First-principles data

| compound | system | theory | remark | result |
|---|---|---|---|---|
| L10 PdCd | single-crystalline, specularity parameter p = 0, average over crystal orientations | r2SCAN + a Boltzmann size-effect model | not checked against measurements; its bulk resistivity comes from a calculation that missed its lab check | 295 K resistivity of a square nanowire, 5 nm × 5 nm cross-section 28.4 uOhm cm; 295 K resistivity of a square nanowire, 10 nm × 10 nm cross-section 16.1 uOhm cm; 295 K resistivity of a square nanowire, 20 nm × 20 nm cross-section 9.85 uOhm cm; 295 K resistivity of a square nanowire, 50 nm × 50 nm cross-section 6.00 uOhm cm |
| hydrogen-terminated Si(001)-2×1 surface with SB steps in the rebonded configuration | reaction H* + H* → H2(g) (recombinative desorption) at the two atoms of the upper terrace's last dimer (Si-H and Si-H), surface supercell of 4.73 nm² | RPBE//r2SCAN+rVV10 | r2SCAN+rVV10 missed its lab check on barriers; a bare dimer is flat rather than buckled in some state | forward activation energy 2.44 eV; barrier for the back reaction of the adsorbed products 0.64 eV |
| Si0.5Ge0.5(100)-(2×1) slab with every dimer atom bonded to a single F | etch step F2(g) → F (on a further Si) + F (on its neighbour Ge and a further Si), with the surface's Ge-Si parted (the first reaction of F2 near the Ge-Ge back bond of (*Ge)2GeF2; once the site has reacted with 1 F2), cell area 1.22 nm² | transition-state theory on r2SCAN+rVV10 | this method missed its lab check on barriers; another bond may react more easily; one random arrangement of the alloy; the saddle may be that of another motion | log10 of the rate of passing over the activation barrier in s⁻¹ per available site, gas reactant at 1 Torr, 250 °C 4.8; log10 of the rate of passing over the activation barrier in s⁻¹ per available site, gas reactant at 1 Torr, 600 °C 4.4 |
| gaseous Ni(CO)3 | name: tricarbonylnickel | CCSD(T)//ωB97X-D3(BJ) | not checked against measurements; a large triples correction | vertical ionization energy 8.73 eV |
| gaseous BCl2(SMe) | name: dichloro(methanethiolato)borane | ωB97M-V//ωB97X-D3(BJ) | not checked against measurements | vertical ionization energy 9.89 eV; adiabatic ionisation energy 9.56 eV; AEA 0.08 eV; vertical detachment energy of the anion 1.51 eV |
| Mo/Si-terminated tetragonal MoSi2(110) surface with an adsorbed (CH3)3CN layer | A = 1.61 nm² | rev-vdW-DF2 | a forced packing, past saturation | work function Φ at 3.7 nm⁻² 3.00 eV; mean Bader partial charge summed over each adsorbate, at 3.7 adsorbates per square nanometer -1.40 e |
| NH2 on the (111) surface of iridium precovered with 7.8 oxygen atoms per nm² | A = 1.03 nm² | RPBE//rev-vdW-DF2 | the same calculation in rev-vdW-DF2 missed its lab check on clean surfaces | formation energy relative to NH3(g) and H2(g) 0.97 eV; change in adsorbate binding energy from the clean surface (positive = weakened, negative = strengthened) 0.89 eV |
| the reaction Ru(C2H5)* → Ru(C2H4)* + H* on Ru(10-11) | - | rev-vdW-DF2 | this method missed its lab check; the barrier may be too low, as DFT didn't follow the whole path | forward activation barrier from the adsorbed reactant 0.28 eV |